r2SCAN+rVV10 run on parallel bilayer of GaSe-type InS on SnSe2 midway between AbC AbbA and AbC BccB stacking, sites lettered from the bottom, anions in capitals, strained to a common lattice (remark: not checked against measurements) finished: energy relative to AbC AbbA stacking = 17.06 meV per unit cell, interlayer distance between facing atomic planes = 3.219 Å, electrostatic potential difference (vacuum above minus vacuum below) = 3.6 mV
r2SCAN+rVV10 run on bilayer of GaSe-type GaInS2 (S-Ga-In-S from the bottom) on SnSe2 in AbC BccB stacking, sites lettered from the bottom, anions in capitals, strained to a common lattice (remark: not checked against measurements) finished: energy relative to AbC AbbA stacking = 1.62 meV per unit cell, interlayer distance between facing atomic planes = 3.175 Å, electrostatic potential difference (vacuum above minus vacuum below) = -319.1 mV, ω_shear (rigid layers) = 14.4 cm-1, layer-breathing phonon frequency with the layers treated as rigid = 27.2 cm-1, electron transfer from the bottom layer to the top layer = -0.99 ×10¹² cm⁻²
r2SCAN+rVV10 run on bilayer of GaSe-type Ga2SeTe (Te-Ga-Ga-Se from the bottom) on SnSe2 with its upper layer shifted 5/6 of the cell's long diagonal from AbC CaaC stacking, sites lettered from the bottom, anions in capitals, strained to a common lattice, AbC AbbA is at 1/3 (remark: not checked against measurements; rough, as the gap is nearly or fully closed) finished: energy relative to AbC AbbA stacking = 52.61 meV per unit cell, interlayer distance between facing atomic planes = 3.770 Å, electrostatic potential difference (vacuum above minus vacuum below) = -122.3 mV
LDA run on a bilayer of GaSe-type Ga2SSe (Se-Ga-Ga-S from the bottom) on PtSe2 in AbC BccB stacking, sites lettered from the bottom, anions in capitals, strained to a common lattice (remark: not checked against measurements) finished: energy relative to AbC AbbA stacking = 1.67 meV per unit cell, interlayer distance between facing atomic planes = 3.035 Å, electrostatic potential difference (vacuum above minus vacuum below) = -79.3 mV, ω_shear (rigid layers) = 14.3 cm-1, layer-breathing phonon frequency with the layers treated as rigid = 28.1 cm-1